PBE+D3(BJ) gives In3GaSe3S [P3m1] (+1.5% biaxial strain in the (0001) plane) (remark: doubtful: the gap is so narrow that the bands may be inverted) an electron effective mass m* of 0.06 m₀.
DFT (PBEsol) predicts that KCa4AsO3 [P-6m2] (-3% biaxial strain in the (10-10) plane, other dimensions held) has an electron effective mass m* of 0.39 m₀.
r²SCAN+rVV10 predicts that Na₂La₂Zr₃O₁₀ [I4/mmm] (at 2 GPa) has an electron effective mass m* of 0.62 m₀.
DFT (PBEsol) predicts that Sr₂HfZrO₆ [Pmm2] (at 12 GPa) has an electron effective mass m* of 0.53 m₀.
DFT (PBEsol) predicts that Na2H2BiI [Pm] has an electron effective mass m* of 0.12 m₀.
DFT-LDA gives hexagonal BN an electron effective mass m* of 0.51 m₀.
DFT-LDA predicts that NaTaSO₂ [P4/mmm] (+2% biaxial strain in the (110) plane) has an electron effective mass m* of 0.28 m₀.
LAK predicts that a sheet of WSeS (+2.25% uniaxial strain along a shortest lattice vector, other dimensions held) has an electron effective mass m* of 0.30 m₀.
r2SCAN meta-GGA predicts that Ba₂SrSO₆ [Fm-3m] has an electron effective mass m* of 0.51 m₀.
PBE+D3(BJ) gives CdHgCl2Br2 [P21/m] (+0.8% uniaxial strain along [010]) an electron effective mass m* of 0.35 m₀.
DFT (PBE) predicts that Li₂ScInI₆ [Fm-3m] (remark: doubtful) has an electron effective mass m* of 0.89 m₀.
DFT (PBEsol) predicts that SnSi₄C₅ [P3m1] has an electron effective mass m* of 0.34 m₀.
SCAN gives SnSiO₄ [P-3m1] an electron effective mass m* of 0.49 m₀.
AM05 gives NaLiTa₂O₆ [R3] (-3% biaxial strain in the (10-10) plane) (remark: doubtful) an electron effective mass m* of 0.70 m₀.
GLLB-SC predicts that orthorhombic GeS [Pnma] (+1.2% biaxial strain in the (100) plane) (remark: doubtful) has an electron effective mass m* of 0.61 m₀.
PW91 predicts that GeSi₂O₆ [C222] (+3% biaxial strain in the (001) plane) has an electron effective mass m* of 0.54 m₀.
PBE+D3(BJ) predicts that Mo2SSe3 [P-6m2] (-1.5% biaxial strain in the (0001) plane) has an electron effective mass m* of 0.60 m₀.
DFT (PBEsol) gives HfSi3C4 [P3m1] an electron effective mass m* of 0.81 m₀.
mBJ predicts that HfTiSn₂O₈ [I-42m] has an electron effective mass m* of 0.63 m₀.
revPBE+D3(BJ) predicts that SrZnOTe [Cmcm] has an electron effective mass m* of 0.19 m₀.
DFT (PBEsol) predicts that Li₂NbBiO₆ [R-3] (+3% uniaxial strain along [0001], other dimensions held) has an electron effective mass m* of 0.75 m₀.
r²SCAN+SOC gives CdPbSe₂ [P3m1] an electron effective mass m* of 0.38 m₀.
PBEsol+D3(BJ) predicts that a sheet of Sb2Te3 has an electron effective mass m* of 0.09 m₀.
DFT (PBEsol) gives In₂GeSiO₇ [Cm] an electron effective mass m* of 0.30 m₀.
GLLB-SC predicts that BaSrMg₄Bi₄ [P-3m1] has an electron effective mass m* of 0.07 m₀.
r²SCAN+rVV10 predicts that SnSiC₂ [P3m1] (P3m1 order with 38% unlike pairs) has an electron effective mass m* of 0.39 m₀.
r²SCAN+D4 gives AcI₃ [P6₃/m] an electron effective mass m* of 0.66 m₀.
DFT (PBE) gives ScAlIn₂O₆ [R3] (-4.5% uniaxial strain along [0001]) an electron effective mass m* of 0.32 m₀.
LAK predicts that Y4Sb2S3 [P-43m] (remark: doubtful: the gap is so narrow that the bands may be inverted) has an electron effective mass m* of 0.13 m₀.
DFT-LDA gives ScGa2AlO6 [Cm] (+4.5% biaxial strain in the (001) plane, other dimensions held) an electron effective mass m* of 0.34 m₀.
PBE+D3(BJ) predicts that HfGeTi₂O₈ [Pmm2] (+2.25% shear strain between [010] and [001]) has an electron effective mass m* of 0.56 m₀.
AM05 gives LiPb₂O₆I [Fm-3m] (-1.5% biaxial strain in the (111) plane) an electron effective mass m* of 0.80 m₀.